Simulation summary

At the r²SCAN level, an ultrathin sheet of ZrSnSe₄ (in-plane uniaxial ε = +1%, ⊥ shortest lattice translation) shows an average DOS within approximately ±0.2 eV of the Fermi level of 0.161 states/eV per atom.

According to PBEsol, GaAl₂As₃ (Cm) (Cm configuration, 39% heteroatomic pairs) has a bulk modulus K of 72 GPa.

According to r²SCAN+D3(BJ)-ATM, Li₃LaBi₂ (P3̄m1) ((0001) in-plane biaxial strain of -1%) (remark: without LO-TO splitting) has a highest optical phonon frequency at Γ of 369 cm-1.

According to PBEsol, Ge5SiN8 (I-4) (-1% biaxial strain in the (001) plane) (remark: doubtful) has a direction-averaged hole mass mh (harmonic mean) of 1.412 mₑ.

At the r²SCAN+rVV10 level, YSc₂AlN₄ (Cm) (remark: doubtful: it includes the strain energy of another functional's geometry) shows a ΔEf of -1.9 eV per atom.

According to r²SCAN, ordered Sn₀.₅Si₀.₂₅Ge₀.₂₅O₂ (Pmmm) (+1% [100] uniaxial strain) has a CBM effective mass of 0.25 mₑ.

According to PET-OMAD-S (machine-learned potential), SnCdSe₂ (P4/mmm) has a volume per atom of 24 Å³/atom.

At the LDA level, Pb₂MgSe₂Te (P3̄m1) (+2.4% [0001] uniaxial strain) (remark: doubtful: the gap is so narrow that the bands may be inverted) shows a CBM effective mass of 0.20 mₑ.

According to r²SCAN, MgTiO₃ (C2/m) ((001) in-plane biaxial strain of +1%) has a direction-averaged hole mass mh (harmonic mean) of 2.585 mₑ, an elastic strain energy of 1.809 meV/atom and a half-trace of the in-plane stress tensor (compression negative) of 2.773 GPa.

According to PBE, an ultrathin sheet of YCl₃ (under an in-plane biaxial strain of -0.75%) has a lowest optical phonon frequency at Γ (imaginary shown as negative) of 53.60 cm-1.

According to PBE, Cu3Au-type Ni₃Mn ((111) in-plane biaxial strain of +0.5%) has a magnetic moment of 1.2 μB/atom. In experiments on unstrained Ni3Mn (Cu3Au(L1_2) type, ordered, Pm-3m), the saturation moment per atom is 1.1 μB (extrapolated to 0 K, highest reported value).

According to PBE+D4+SOC, Se (C2/m) (remark: doubtful) has an average DOS within approximately ±0.2 eV of the Fermi level of 0.180 states/eV per atom.